[a test of r2SCAN+U's magnetic order (no splitting calculated)] Ti2O2F in C2/c: average altermagnetic splitting ⟨ΔE⟩ from HSE06 = 0.000 eV
[a test of r2SCAN+U's magnetic order (no splitting calculated)] Suzuki-type Li6CoCl8: average altermagnetic splitting ⟨ΔE⟩ from HSE06 = 0.000 eV